First-principles data

cubic C (Fd-3m), V_C–O_C, charge -1, spin 3/2, about Cs symmetry, nucleus: C with 3 C at 1.48 Å, with the most spin by r2SCAN on HSE06 geometries (remark: the ground state is unsure; in a test radical the isotropic part was over 25% off the all-electron value) -> isotropic ¹³C hyperfine coupling a 76.0 MHz, axial ¹³C hyperfine coupling b (A∥ = a + 2b) 26.4 MHz